First-principles data

We ran PBE on LaFe2SbO6 in R32 (on the lattice of LaSc2SbO6) (remark: doubtful) and found that its electronic density of states near the Fermi level (within about 0.2 eV) is 0.519 states/eV per atom and its electron spin polarization in an energy window around EF is -36.59 %.

We ran PBE+U on Ba2SrV2O6 in I4/mmm and found that its a-axis lattice constant is 4.013 Å and its cell parameter along the c axis is 21.08 Å.

When MgAgC2 in P-6m2 (at 6 GPa) is calculated with PBE, the electronic density of states near the Fermi level (within about 0.2 eV) is 0.280 states/eV per atom and the mean carrier speed at the Fermi energy is 8.040 10⁵ m/s.

We ran PBE on CsKFe4As4 in Cmmm (-2.25% uniaxial strain along [100]) and found that its a-axis lattice constant is 5.191 Å, its b lattice parameter is 15.22 Å, its cell parameter along the c axis is 5.315 Å, its mass density is 5.498 g cm⁻³, its average nearest-neighbor distance is 2.578 Å and its smallest first-neighbour distance of iron is 2.342 Å.

When Ga3AlP2As2 in Amm2 is calculated with MACE-MPA-0 (machine-learned potential), the formation energy is -0.43 eV per atom.

When KZnLaH6 in P3m1 is calculated with PBE, the volume per atom is 11.5 Å3/atom.

When PbHgF3 in R3c is calculated with PBE, the electronic density of states near the Fermi level (within about 0.2 eV) is 0.465 states/eV per atom.

We ran EAM (force field) on TiNi2Al3 in P-3m1 (remark: doubtful: it relaxed to a cell whose proportions differ from the given one's by over 8%) and found that its volume per atom is 15.2 Å3/atom.